At the SevenNet-0 (machine-learned potential) level, ordered Sc0.5Al0.5BN2 (P3m1) shows a frequency of the lowest Γ-point optical mode (negative values denote imaginary frequencies) of 62.34 cm-1.